{"formula": "monoclinic GeSiCSn", "sg": "Cm, No. 8", "case": "In atom occupying a Ge lattice site (site 1 of 3), site fraction 1/6", "xc": "optB86b-vdW", "remark": "doubtful: it includes the strain energy of another functional's geometry", "substitutional energy [eV]": 1.18}
{"formula": "orthorhombic YScInN₃", "sg": "Pmmn, No. 59", "case": "Sn atom occupying an In lattice site, site fraction 1/8", "xc": "r²SCAN+rVV10", "substitutional energy [eV]": 1.21}
{"formula": "SrMg2Rh2", "sg": "I4/mmm", "case": "Pb substituting for Mg, 1 in 10", "xc": "hybrid DFT (HSE06)", "substitutional energy [eV]": -0.51}
{"formula": "Ag4TeSe5", "sg": "I4/m", "case": "Cl substituting for Se (next to 5 Ag and 1 Te), 1 in 15", "xc": "hybrid DFT (HSE06)", "remark": "doubtful: it includes the strain energy of another functional's geometry", "substitutional energy [eV]": -1.14}
{"formula": "tetragonal HfZr₂Pd", "sg": "P4/mmm, No. 123", "case": "Cu atom occupying a Pd lattice site, site fraction 1/8", "xc": "r²SCAN+rVV10", "substitutional energy [eV]": 1.10}
{"formula": "ζ′-Au₅Sn", "case": "Ni atom occupying a Sn lattice site, site fraction 1/4", "xc": "hybrid DFT (HSE06)", "remark": "doubtful: it includes the strain energy of another functional's geometry", "substitutional energy [eV]": 1.13}
{"formula": "6H-SiC", "case": "Cr atom occupying a Si lattice site (site 3 of 3), site fraction 1/24", "xc": "optB88-vdW", "remark": "doubtful: it includes the strain energy of another functional's geometry", "substitutional energy [eV]": 2.52}
{"formula": "orthorhombic SiAs₂", "case": "Ga atom occupying a Si lattice site (site 1 of 2), site fraction 1/16", "xc": "HSE06+D3(BJ)", "substitutional energy [eV]": 0.37}
{"formula": "Ga4Al3As7", "sg": "Imm2", "case": "P substituting for As (site 4 of 7), 1 in 14", "xc": "DFT (PBEsol)", "substitutional energy [eV]": -0.14}
{"formula": "tetragonal TiZnIn₂", "sg": "P4/mmm, No. 123", "case": "Cu atom occupying a Zn lattice site, site fraction 1/8", "xc": "DFT (PBEsol)", "substitutional energy [eV]": -0.09}
{"formula": "monoclinic ordered Sn₀.₂₅Ge₀.₇₅Se₀.₂₅Te₀.₇₅", "sg": "Cm, No. 8", "case": "Bi atom occupying a Ge lattice site (site 3 of 3), site fraction 1/18", "xc": "DFT (LDA)", "remark": "doubtful: it includes the strain energy of another functional's geometry", "substitutional energy [eV]": 0.30}
{"formula": "Th3P4-type La₃Te₄", "case": "I atom occupying a Te lattice site, site fraction 1/16", "xc": "hybrid DFT (HSE06)", "substitutional energy [eV]": 0.96}
{"formula": "cubic TiMo₂Mn", "sg": "F4̄3m, No. 216", "case": "Ni atom occupying a Mn lattice site, site fraction 1/8", "xc": "DFT (PBEsol)", "substitutional energy [eV]": 0.13}
{"formula": "monoclinic K₂CaSnO₄", "sg": "P2/m, No. 10", "case": "Cl atom occupying an O lattice site (next to 1 Ca and 2 Sn), site fraction 1/16", "xc": "DFT (r2SCAN)", "substitutional energy [eV]": 2.88}
{"formula": "SrMg6Zn4", "sg": "P-6m2", "case": "Al substituting for Mg (12-fold site), 1 in 18", "xc": "hybrid DFT (HSE06)", "substitutional energy [eV]": 0.00}
{"formula": "cubic NiAg₇", "sg": "Fm3̄m, No. 225", "case": "Mg atom occupying an Ag lattice site (next to 12 Ag), site fraction 1/28", "xc": "vdW-DF-cx", "remark": "doubtful: it includes the strain energy of another functional's geometry", "substitutional energy [eV]": -0.72}